First-principles data

Compound, System, Theory, Si–O distance to the leaving group [angstrom], Imaginary frequency (absolute value) [cm-1]
third transition state in the aqueous cleavage of the Si-O bond of Si(OSiH3)2(OH)-OSiH3 (a cluster model of SiO2) by H2O2 (keeping its O-O bond), "3 further explicit waters, etchant at 1 mol/L, associative path; at this point: Si-O breaks", B3LYP-D4/C-PCM, 2.272, 118